Simulation summary

r2SCAN+rVV10 gives the etch step *ZrF5 + HCl(g) → *ZrF5-Cl + H (on 1 O) (HCl splitting its H-Cl bond) on fluorinated monoclinic ZrO2(-111), with 18.0 F per nm² (1.33 nm² cell) (remark: not checked against measurements; a surface atom is also pulled from its site; other bonds change too; the product isn't quite the equation's; the surface is metastable, as it has a lower form) an energy of the product state with respect to the non-interacting reactants of 0.89 eV. r2SCAN+rVV10//rev-vdW-DF2 predicts that Al(C2H5)Cl2(ads) → Al(C2H5)Cl(ads) + Cl(ads) on Al-terminated Al3Ti(110) (remark: the same calculation in rev-vdW-DF2 missed its lab check) has a reaction barrier measured from the adsorbed reactant of 0.24 eV and a transition-state level on the energy profile, with the gas-phase reactant as zero of -1.69 eV. RPBE-D3//r2SCAN+rVV10 gives acetylacetone (enol) adsorbed on amorphous SiO2 with 4.1 Si-CH3 per nm² (coverage 0.69 per nm², reacted: C6H11O2 (with CH3 from the surface, on Si), 1 O-H bond opened and 1 C-C and 1 O-H bonds formed) (remark: not checked against measurements; one small patch, and a learned potential made the glass; other products may be lower) an adsorption energy with surface reaction, referenced to the gas-phase molecule (exothermic negative) of -1.12 eV. ωB97M-V//PBE0-D3(BJ) gives the gas-phase reaction Si2Cl6 → SiCl4 + SiCl2 (remark: this method missed its lab check on main-group barriers) a ΔH‡(298 K), single step of 185.7 kJ/mol. r2SCAN predicts that an O atom (neighbours In at 2.14 Å (which has 5 O), In at 2.17 Å (5 O), In at 2.22 Å (5 O), In at 2.31 Å (6 O); 2.76 Å from the defect) at an O vacancy holding one H (charge +1; as H on metal; the missing O was bonded to 2 In and 1 Ga; nearest metals Ga at 2.0 Å, In at 2.4 Å, In at 2.7 Å, In at 3.1 Å and In at 3.3 Å) in amorphous In-Ga-Zn oxide (In:Ga:Zn = 10:1:1) (remark: such values missed their lab check; a learned potential made the glass; the sign means little, as η is near 1) has a nuclear quadrupole coupling constant C_Q of ¹⁷O of 2.72 MHz and an electric field gradient asymmetry parameter of 0.89. B3LYP-D4/C-PCM gives the first transition state in the aqueous oxidation of the Si-Si bond of Si(GeH3)(SiH3)(OH)-SiH3 (a cluster model of SiGe) by HO2⁻ (3 further explicit waters, etchant at 1 mol/L, multistep oxidation; at this point: Si-O forms) a Si–Si(leaving group) distance of 2.345 angstrom, a magnitude of the unstable-mode frequency of 79 1/cm, a Si···O distance for the bond being formed of 2.375 angstrom and a ∠(incoming group···central atom–leaving group) of 78 degrees. r2SCAN gives an added indium atom in amorphous SiOₓ at x = 1.5 (defect charge +1, E_F at mid-gap, mean over cells (lowest-energy site in each)) (remark: not checked against measurements; the glass is a bond-switching model) a dissolution energy relative to bulk In of 1.17 eV and an incorporation energy relative to an isolated In atom of -1.22 eV. LDA predicts that polar orthorhombic (Pca21) HfO2 with Sc on 6.25% of the cation sites and compensating vacancies on 1.56% of the O sites ((111) film at +1% biaxial strain, one quasi-random Hf30Sc2O63 cell, single domain, axis 1 the long one and 3 along the polarization as counted from fluorite) (remark: not checked against measurements) has a piezoelectric coefficient e33 of -1.16 C/m², a piezoelectric coefficient e31 of -1.30 C/m², a piezoelectric coefficient e32 of -1.28 C/m², a piezoelectric coefficient e15 of -0.17 C/m² and a piezoelectric coefficient e24 of 0.71 C/m².